Computed values

- In3GaTe2Se2 (P3m1, No. 156), -1% (0001) biaxial strain: PBE+D3(BJ) hole mass (harmonic mean over directions) 0.132 m_e, energy relative to the unstrained cell 1.558 meV/atom, mean in-plane stress, positive in tension -0.771 GPa
- platinum monogermanide (P213, No. 198): WC density of states within about 0.2 eV of the Fermi level 0.306 states/eV per atom